DFT results

At the PBEsol level, copper diselenide (CuSe$_{2}$) (Pnnm) shows a D(E) averaged from about 0.2 eV below to about 0.2 eV above E$_{F}$ of 0.496 states/eV per atom.